Task: estimate the PBEsol + Boltzmann transport with a constant relaxation time result for CsCl-type IrGa (Pm-3m) (at the r2SCAN equilibrium geometry) (remark: the same calculation in r2SCAN missed its lab check on Hall coefficients for a constant mean free path; the mean Hall coefficient's sign depends on the scattering that is assumed).
Answer: ordinary weak-field Hall coefficient at 295 K (negative if electron-like) 0.801 ×10⁻¹⁰ m³/C

Q: What does r2SCAN meta-GGA give for a Zn atom (bonded to 4 O; 3.11 Å from the defect) at an O vacancy (charge +2; the missing O was bonded to 1 In, 2 Ga and 1 Zn; nearest metals In at 2.2 Å, Ga at 2.2 Å, Ga at 2.4 Å, Zn at 3.1 Å and Ga at 3.2 Å) in amorphous In-Ga-Zn oxide (In:Ga:Zn = 4:2:3) (remark: such values missed their lab check; a learned potential made the glass; the structure isn't a minimum in HSE06)?
A: The quadrupole coupling C_Q of ⁶⁷Zn is 23.3 MHz and the field-gradient asymmetry η is 0.85.